First-principles data

* TiSnTaS6 (Cm), sheet, layer number N = 1: r2SCAN+rVV10+SOC ΔE_f -1.1 eV atom⁻¹
* Na2CaMgBr6 (R3): PBEsol ΔE_f -1.8 eV atom⁻¹
* Mn2Co (I4_1/amd): r2SCAN (remark: not the ground state; doubtful: it relaxed to a cell whose proportions differ from the given one's by over 8%) ΔE_f 0.1 eV atom⁻¹
* SrCaCoMoO6 (I-4): LDA (remark: doubtful: it includes the strain energy of another functional's geometry) ΔE_f -2.6 eV atom⁻¹
* Ti5C4N (Immm): SCAN+rVV10 (remark: doubtful: it includes the strain energy of another functional's geometry) ΔE_f -1.3 eV atom⁻¹
* silver indium sulfide (AgInS2) (Pmn2_1): HSE06 (remark: doubtful: it includes the strain energy of another functional's geometry) ΔE_f -0.5 eV atom⁻¹
* Ge5SiC (Imm2): LDA (remark: doubtful: it includes the strain energy of another functional's geometry) ΔE_f 0.3 eV atom⁻¹
* VRuIrGa (F-43m): MACE-MPA-0 (machine-learned potential) ΔE_f -0.5 eV atom⁻¹
* Cu5Zn6 (Immm): HSE06 (remark: doubtful: it includes the strain energy of another functional's geometry) ΔE_f -0.1 eV atom⁻¹
* MgAu2F8 (C2/m), sheet, layer number N = 1: PET-MAD-S 1.6+D3(BJ) (machine-learned potential) ΔE_f -1.8 eV atom⁻¹
* CsK2OCl (P4/mbm): MACE-MPA-0+D3(BJ) (machine-learned potential) ΔE_f -1.6 eV atom⁻¹
* SrAu2Zn2 (P4/nmm): PET-OMat-S (machine-learned potential) ΔE_f -0.5 eV atom⁻¹
* ordered Mg0.5Zn0.5WN2 (Imm2): PBEsol ΔE_f -0.8 eV atom⁻¹
* Cd2HgS2Se (Cmc21): HSE06 ΔE_f -0.6 eV atom⁻¹
* Ba6Au3Sb2As (Immm): optB88-vdW ΔE_f -1.1 eV atom⁻¹
* MnPtSe4 (C2/m), sheet, layer number N = 1: MACE-MPA-0 (machine-learned potential) (remark: not the ground state; doubtful: it includes the strain energy of another functional's geometry) ΔE_f -0.4 eV atom⁻¹
* Pb4TeSO10 (Cm): r2SCAN ΔE_f -1.3 eV atom⁻¹
* ordered CaY2Hf0.5Ti0.5P4 (C2/m): r2SCAN ΔE_f -1.5 eV atom⁻¹
* ordered Cd0.6Hg0.4Se0.2Te0.8 (Imm2): r2SCAN+D3(BJ) ΔE_f -0.4 eV atom⁻¹
* Au2Ag3In2 (C2/m): r2SCAN+SOC (remark: doubtful: it includes the strain energy of another functional's geometry) ΔE_f -0.1 eV atom⁻¹
* HfCo2Ga (P6_3/mmc): r2SCAN+rVV10 ΔE_f -0.3 eV atom⁻¹
* Cr23C6 (Fm-3m): PBEsol ΔE_f -0.1 eV atom⁻¹; vs experiment: formation enthalpy = -87.2 kcal/mol (298 K)
* TiIrO4 (I4_1md): LDA (remark: doubtful: it includes the strain energy of another functional's geometry) ΔE_f -2.2 eV atom⁻¹
* ordered Al2Sn0.5Si0.5Te (I-4): SevenNet-0 (machine-learned potential) ΔE_f -0.1 eV atom⁻¹
* Cr3Rh4 (C2/m): WC (remark: doubtful: it includes the strain energy of another functional's geometry) ΔE_f 0.0 eV atom⁻¹
* Rb2ZrBr6 (Fm-3m): r2SCAN ΔE_f -2.0 eV atom⁻¹
* Cd2Hg4S5Te (P3): LDA (remark: doubtful: it includes the strain energy of another functional's geometry) ΔE_f -0.4 eV atom⁻¹
* La4AsPSe2 (C2): r2SCAN ΔE_f -2.1 eV atom⁻¹
* La2Fe2CSi2 (C2/m): PET-OMat-S (machine-learned potential) ΔE_f -0.6 eV atom⁻¹
* Y5Ru4Ga (P4/mmm): GAM (remark: doubtful: it includes the strain energy of another functional's geometry) ΔE_f -0.2 eV atom⁻¹
* SrIrCuO5 (C2/c): r2SCAN ΔE_f -1.4 eV atom⁻¹
* FePt2Pd2Ni3 (P2/m): optB86b-vdW (remark: doubtful: it includes the strain energy of another functional's geometry) ΔE_f 0.0 eV atom⁻¹